Within optB86b-vdW, AlGaIn2SSeTe2 (space group Cm) is found to have an electron effective mass m* of 0.35 mₑ.

Ba3Se2Te (space group P-3m1) was studied in TM, where its electron effective mass m* equals 0.40 mₑ.